Simulation summary

the study of doping limits (r²SCAN, against HSE06's band edges) gives SrHgCd2GeS6 in Cc a p-type Fermi level limit above Ev of 1.08 eV and an upper limit of the Fermi level under n-type doping, measured down from the CBM of 0.40 eV.